Calculated properties

WMoTeSe3 (Cm, monoclinic); HSE06; magnetic moment: 0.0 μB per atom
HgInGaSnP4 (I-4, tetragonal); HSEsol; theoretical Eg (direct): 1.23 eV; density: 5.56 g/cm3; E_hull (compound itself excluded from the hull): 9 meV atom⁻¹
Ru4Si7 (R3, rhombohedral); r2SCAN; density: 6.24 g/cm3; E_hull (compound itself excluded from the hull): 303 meV atom⁻¹; cohesive energy of the solid: 5.55 eV atom⁻¹; N(EF): 0.35 per eV per atom
YZrCu2 (Amm2, orthorhombic); PBEsol; mean atomic volume: 19 Å³/atom
NaLa2AuO6 (P21/c); HSEsol; enthalpy of formation: -2.1 eV atom⁻¹
Sn13Ge4 (Fd-3m, cubic); r2SCAN; elastic shear modulus: 24 GPa; modulus of elasticity: 60 GPa
CrTi2O6 (P42/mnm, tetragonal); r2SCAN; theoretical Eg: 0.1 eV
NiIn3 (P42/mnm); r2SCAN; density: 7.93 g/cm3; E_hull (compound itself excluded from the hull): 55 meV atom⁻¹; cohesive energy of the solid: 3.06 eV atom⁻¹; N(EF): 0.43 per eV per atom